Calculated properties

Q: What does PET-OMat-S+D3(BJ) (machine-learned potential) give for InGa₃Se₄ in P3m1, No. 156?
A: The c44 is 9.60 GPa and the Poisson's ratio (Voigt–Reuss–Hill average) is 0.253.

Q: What does SevenNet-0 (machine-learned potential) give for Sc₂InAlO₆ in R3, No. 146?
A: The c44 is 72.35 GPa, the Poisson's ratio (Voigt–Reuss–Hill average) is 0.315, the polycrystalline longitudinal sound velocity is 7.526 km/s, the isotropic aggregate VS is 3.912 km/s and the θD^el is 579.1 K.

Q: What does PBE give for CuCd₃ in Pm3̄m, No. 221?
A: The c44 is 9.49 GPa, the Poisson's ratio (Voigt–Reuss–Hill average) is 0.421, the polycrystalline longitudinal sound velocity is 2.980 km/s, the isotropic aggregate VS is 1.103 km/s and the θD^el is 139.6 K.

Q: What does MACE-MPA-0 (machine-learned potential) give for SrMnIn₂ in I4/mmm, No. 139 (remark: not the ground state)?
A: The c44 is 23.86 GPa, the Poisson's ratio (Voigt–Reuss–Hill average) is 0.273, the polycrystalline longitudinal sound velocity is 3.073 km/s, the isotropic aggregate VS is 1.716 km/s and the θD^el is 190.2 K.

Task: estimate the PBE result for Cu₂ScGaO₄ in P3̄m1, No. 164.
Answer: c44 24.84 GPa, Poisson's ratio (Voigt–Reuss–Hill average) 0.338, polycrystalline longitudinal sound velocity 6.257 km/s, isotropic aggregate VS 3.097 km/s and θD^el 449.6 K

Task: estimate the PET-OMat-S (machine-learned potential) result for MnCdZn₂O₄ in P3m1, No. 156.
Answer: c44 27.81 GPa, Poisson's ratio (Voigt–Reuss–Hill average) 0.366, polycrystalline longitudinal sound velocity 5.297 km/s, isotropic aggregate VS 2.436 km/s and θD^el 339.3 K

Q: What does PBE give for B2 ScCu?
A: The c44 is 48.61 GPa, the Poisson's ratio (Voigt–Reuss–Hill average) is 0.303, the polycrystalline longitudinal sound velocity is 5.232 km/s, the isotropic aggregate VS is 2.781 km/s and the θD^el is 357.8 K.

Task: estimate the MACE-MPA-0+D3(BJ) (machine-learned potential) result for SnSi₄C₅ in P3m1, No. 156.
Answer: c44 99.78 GPa

Q: What does SevenNet-l3i5 (machine-learned potential) give for IrNiGe in P6₃/mmc, No. 194?
A: The c44 is 44.19 GPa.

Task: estimate the r2SCAN result for face-centered cubic gold.
Answer: c44 28.83 GPa
When Au (Fm-3m) is measured, the C44 is 42 GPa (cubic, single crystal, 296.5 K).

Task: estimate the MACE-MPA-0 (machine-learned potential) result for PtAgCu₃ in R3m, No. 160.
Answer: c44 41.52 GPa, Poisson's ratio (Voigt–Reuss–Hill average) 0.340, polycrystalline longitudinal sound velocity 4.226 km/s, isotropic aggregate VS 2.083 km/s and θD^el 288.0 K

Task: estimate the PET-OMAD-S (machine-learned potential) result for Li₂Mg₃As₂Se in P4/mmm, No. 123.
Answer: c44 20.97 GPa

Task: estimate the PET-OMat-S (machine-learned potential) result for K₅Cd₂As₃ in I4/mmm, No. 139.
Answer: c44 13.45 GPa, Poisson's ratio (Voigt–Reuss–Hill average) 0.257, polycrystalline longitudinal sound velocity 3.296 km/s, isotropic aggregate VS 1.885 km/s and θD^el 197.5 K

Q: What does PET-OMat-S (machine-learned potential) give for Ru3NiSi4 in R3?
A: The c44 is 65.78 GPa.

Task: estimate the MACE-MPA-0 (machine-learned potential) result for KTlCl₂ in P3̄m1, No. 164.
Answer: c44 8.97 GPa, Poisson's ratio (Voigt–Reuss–Hill average) 0.298, polycrystalline longitudinal sound velocity 2.622 km/s, isotropic aggregate VS 1.407 km/s and θD^el 144.2 K

Q: What does PBEsol give for CaCdAsCl in P6̄m2, No. 187 (remark: doubtful)?
A: The c44 is 9.57 GPa, the Poisson's ratio (Voigt–Reuss–Hill average) is 0.358, the polycrystalline longitudinal sound velocity is 3.908 km/s, the isotropic aggregate VS is 1.836 km/s and the θD^el is 202.8 K.

Task: estimate the SevenNet-0 (machine-learned potential) result for InGaTiAs₃ in P3m1, No. 156.
Answer: c44 12.18 GPa

Task: estimate the PET-OMat-S (machine-learned potential) result for ZrTaN₂ in P3̄m1, No. 164.
Answer: c44 149.3 GPa, Poisson's ratio (Voigt–Reuss–Hill average) 0.282, polycrystalline longitudinal sound velocity 6.418 km/s, isotropic aggregate VS 3.535 km/s and θD^el 515.7 K

Q: What does MACE-MPA-0 (machine-learned potential) give for InAlSn2O6 in R3?
A: The c44 is 48.15 GPa, the Poisson's ratio (Voigt–Reuss–Hill average) is 0.348, the polycrystalline longitudinal sound velocity is 5.714 km/s, the isotropic aggregate VS is 2.760 km/s and the θD^el is 395.3 K.

Task: estimate the GFN1-xTB (tight binding) result for InGa3As4 in P3m1.
Answer: c44 19.48 GPa, Poisson's ratio (Voigt–Reuss–Hill average) 0.315, Vickers hardness (empirical model) 3.817 GPa, polycrystalline longitudinal sound velocity 4.191 km/s, isotropic aggregate VS 2.179 km/s and θD^el 250.6 K

Task: estimate the r2SCAN result for InCd3 in Pm-3m (on the lattice of NbCd3).
Answer: c44 6.95 GPa, Poisson's ratio (Voigt–Reuss–Hill average) 0.433, polycrystalline longitudinal sound velocity 3.713 km/s, isotropic aggregate VS 1.272 km/s and θD^el 159.8 K

Q: What does MACE-MPA-0 (machine-learned potential) give for rutile-type zirconium dioxide?
A: The c44 is 86.98 GPa and the Poisson's ratio (Voigt–Reuss–Hill average) is 0.308.
Measurements on ZrO2 (phase not stated) find a Poisson's ratio of 0.31 (ceramic, sintered).

Task: estimate the PET-OMat-S (machine-learned potential) result for InAlPSb in P3m1 (on the lattice of InAlAsSb).
Answer: c44 22.64 GPa, Poisson's ratio (Voigt–Reuss–Hill average) 0.225, polycrystalline longitudinal sound velocity 4.309 km/s, isotropic aggregate VS 2.567 km/s and θD^el 272.8 K

Task: estimate the Stillinger-Weber (force field) result for Cd₂SSe in R3m, No. 160.
Answer: c44 33.44 GPa

Q: What does PET-OMAD-S (machine-learned potential) give for MgZnO₂ in P4̄m2, No. 115?
A: The c44 is 65.12 GPa, the Poisson's ratio (Voigt–Reuss–Hill average) is 0.353, the polycrystalline longitudinal sound velocity is 6.588 km/s, the isotropic aggregate VS is 3.138 km/s and the θD^el is 460.7 K.

Q: What does PET-OMat-S+D3(BJ) (machine-learned potential) give for PbTiBr₆ in R3, No. 146?
A: The c44 is 6.51 GPa and the Poisson's ratio (Voigt–Reuss–Hill average) is 0.290.

Q: What does PET-MAD-S 1.6 (machine-learned potential) give for GeSi3 in P-4m2?
A: The c44 is 64.77 GPa, the Poisson's ratio (Voigt–Reuss–Hill average) is 0.240, the Vickers hardness (empirical model) is 7.892 GPa, the polycrystalline longitudinal sound velocity is 6.976 km/s, the isotropic aggregate VS is 4.081 km/s and the θD^el is 490.2 K.

Q: What does PBEsol give for CuAl₃ in Pm3̄m, No. 221?
A: The c44 is 30.17 GPa, the Poisson's ratio (Voigt–Reuss–Hill average) is 0.328, the polycrystalline longitudinal sound velocity is 6.142 km/s, the isotropic aggregate VS is 3.108 km/s and the θD^el is 422.4 K.

Q: What does EAM (force field) give for Fe₆PtPd in P4/mmm, No. 123?
A: The c44 is 82.73 GPa.

Task: estimate the SevenNet-l3i5+D3(BJ) (machine-learned potential) result for Na₂La₂Si₃O₁₀ in I4/mmm, No. 139.
Answer: c44 59.34 GPa, Poisson's ratio (Voigt–Reuss–Hill average) 0.196, polycrystalline longitudinal sound velocity 5.902 km/s, isotropic aggregate VS 3.628 km/s and θD^el 541.8 K

Q: What does PBE give for Ga2AlSbAs2 in P3m1?
A: The c44 is 30.58 GPa.

Q: What does PBE give for Y2Tl5In in I4/mmm?
A: The c44 is 18.08 GPa, the Poisson's ratio (Voigt–Reuss–Hill average) is 0.352, the polycrystalline longitudinal sound velocity is 2.609 km/s, the isotropic aggregate VS is 1.246 km/s and the θD^el is 139.1 K.